Simulation summary

| formula | symmetry | case | functional | remark | result |
|---|---|---|---|---|---|
| Sc-Ni-Cu compound Sc<sub>4</sub>NiCu<sub>3</sub> | P4/mmm, #123 | V<sub>Ni</sub><sup>0</sup> defect, 32-atom cell, from the pure elements | r²SCAN+rVV10 | - | defect formation enthalpy ΔH<sub>f</sub> 1.43 eV |
| Nb-Mo compound Nb<sub>3</sub>Mo<sub>4</sub> | R3m, #160 | - | AM05 | - | D(E) averaged from about 0.4 eV below to about 0.4 eV above E<sub>F</sub> 0.574 states/eV per atom |
| silver lead oxide (Ag<sub>5</sub>Pb<sub>2</sub>O<sub>6</sub>) | P-31m, #162 | As<sub>Pb</sub> defect, 25% As | DFT (PBEsol) | - | D(E) averaged from about 0.4 eV below to about 0.4 eV above E<sub>F</sub> 0.091 states/eV per atom |
| CoAsS(010) slab | Pmn2<sub>1</sub>, #31 | 18.1 Å film | DFT (r2SCAN) | - | specific surface energy 1.87 J/m² |
| Pt-Ga-Al compound PtGaAl<sub>4</sub> | I4<sub>1</sub>/amd, #141 | - | DFT (r2SCAN) | - | a-axis lattice constant 5.950 angstrom; c-axis lattice parameter 11.92 angstrom; D<sub>calc</sub> 5.869 g/cm³; mean nearest-neighbour (NN) spacing 2.551 angstrom; minimum distance between any two atoms 2.537 angstrom |
| ZnAl2Se4 | P-42m | Cu substituting for Zn, 1 in 8 | LC-ωPBE | - | net spin magnetic moment per cell 1 Bohr magnetons; max. atomic spin moment m<sub>s</sub> 0.399 Bohr magnetons |
| GaAl3BAs5 | R3m | - | vdW-DF3-opt1 | - | calculated largest spacing between adjacent energy levels near the Fermi level 0.201 eV; calculated ε(lowest unoccupied) − ε(highest occupied) 0.201 eV |
| SrPbCdO<sub>2</sub>Cl<sub>2</sub> | Cm, #8 | I<sub>Cl</sub> defect (next to 2 Cd and 2 Sr), 1 in 8 | DFT (LDA) | doubtful: it includes the strain energy of another functional's geometry | ΔE<sub>sub</sub> 0.99 eV |
| SrBiBS<sub>4</sub>(001) slab | C2/m, #12 | 14.6 Å film | r²SCAN+D3(BJ)-ATM+SOC | - | calculated energy band gap 1.96 eV |
| Hf-Zn compound Hf<sub>5</sub>Zn | P4/mmm, #123 | (110)-oriented surface, 6.7 Å film | HSE03 | - | E<sub>vac</sub> − E<sub>F</sub> 4.13 eV |
| TaNbCN | P6<sub>3</sub>mc, #186 | Nb<sub>Ta</sub><sup>0</sup> defect, 32-atom cell, from the pure elements | optB88-vdW | doubtful: it includes the strain energy of another functional's geometry | defect formation enthalpy ΔH<sub>f</sub> 0.00 eV |
| indium bismuth selenide (InBi<sub>4</sub>Se<sub>7</sub>) | P-3m1, #164 | V<sub>Bi</sub><sup>0</sup> defect (site 1 of 2), 36-atom cell, from the pure elements | HSE06+D3(BJ) | doubtful: it includes the strain energy of another functional's geometry | defect formation enthalpy ΔH<sub>f</sub> 0.17 eV |
| TaPd5Zn4 | P4/mmm | (110) surface, 6.0 Å film | vdW-DF2 | - | D(E) averaged from about 0.2 eV below to about 0.2 eV above E<sub>F</sub> 0.389 states/eV per atom |
| GdCuO2 | R-3m | (11-20) surface, 7.2 Å film | DFT (PBEsol) | - | calculated energy band gap 1.62 eV |
| zirconium titanium oxide (ZrTi<sub>2</sub>O<sub>6</sub>) | C2, #5 | V<sub>Zr</sub><sup>0</sup> defect, 36-atom cell, from the pure elements | DFT (r2SCAN) | doubtful: it includes the strain energy of another functional's geometry | defect formation enthalpy ΔH<sub>f</sub> 16.15 eV |
| Zr3CoRuSn3 | P-62c | - | TM | doubtful: it includes the strain energy of another functional's geometry | ΔH<sub>mix</sub> relative to Zr<sub>3</sub>Co<sub>2</sub>Sn<sub>3</sub> (P-62m) and Zr<sub>3</sub>Ru<sub>2</sub>Sn<sub>3</sub> (P-62m) 7.926 meV per atom |
| W2Mo3S9Se | - | neutral Se-on-S antisite (site 1 of 9) in a sheet, 30-atom cell | DFT (r2SCAN) | doubtful | EA 4.06 eV |
| MgC2 | P42/mnm | Br substituting for Mg, 1 in 16 | GAM | doubtful | calculated largest spacing between adjacent energy levels near the Fermi level 1.716 eV |
| yttrium platinum phosphide (YPtP) | P-6m2, #187 | Sc<sub>Y</sub> defect, 1 in 12 | hybrid DFT (HSE06) | - | D(E) averaged from about 0.4 eV below to about 0.4 eV above E<sub>F</sub> 0.290 states/eV per atom |
| Mn4OsSi | P2/m | - | PBEsol+DMFT | - | highest long-lived on-site d-electron moment in the paramagnetic (PM) phase 2.950 Bohr magnetons; largest instantaneous d-shell magnetic moment 3.278 Bohr magnetons |
| Sr2NbO4 | I4/mmm | - | DFT (r2SCAN) | - | average volume per atom 14.6 Å³/atom |
| yttrium copper silicide (YCuSi) | P6<sub>3</sub>/mmc, #194 | Al<sub>Si</sub> defect, 1 in 8 | r²SCAN+SOC | - | D(E) averaged from about 0.4 eV below to about 0.4 eV above E<sub>F</sub> 0.406 states/eV per atom |
| Sc-Pt-Zn compound ScPt<sub>2</sub>Zn | P4/mmm, #123 | (110)-oriented surface, 9.3 Å film | hybrid DFT (HSE06) | doubtful: it includes the strain energy of another functional's geometry | specific surface energy 1.22 J/m² |
| magnesium manganese oxide (Mg<sub>2</sub>MnO<sub>3</sub>) | C2/m, #12 | In<sub>Mg</sub> defect, 1 in 8 | AM05 | doubtful | net spin magnetic moment per cell 0.000 Bohr magnetons; max. atomic spin moment m<sub>s</sub> 4.310 Bohr magnetons |